Q: What does rev-vdW-DF2 give for H2O* dissociation to OH* and H* on the Ir(111) surface at a Cp precoverage of 1.9 nm⁻² (A = 1.61 nm²) (remark: not checked against measurements; the layer rearranges into a lower form than its reference; the layer has a lower arrangement that the search missed)?
A: The reaction energy for separately adsorbed reactants and products is -0.01 eV.